First-principles data

Task: estimate the PET-OMat-S (machine-learned potential) result for ZnInAsTe (R3m, No. 160).
Answer: cell volume per atom 29.7 Å³/atom